crystal & symmetry & system & theory & result \\
\hline
uranium difluoride dioxide & - & S atom occupying a F lattice site ($\mathrm{S_{F}}$) in a sheet, sublattice concentration 1/14 & SevenNet-0 (machine-learned potential) & substitutional energy 4.7 eV \\
LaZn$_2$GaGe & Imm2 & (0 1 0) surface plane, 8.6 Å slab & EV93 & vacuum work function 3.4 eV \\